First-principles data

PBEsol gives tetragonal ordered Ga0.2Al0.8P in I-4 (remark: doubtful) an electron effective mass of 0.33 m_0.

AM05 predicts that orthorhombic In2 O8 Ta1 V1 in Amm2 has an electron effective mass of 2.47 m_0.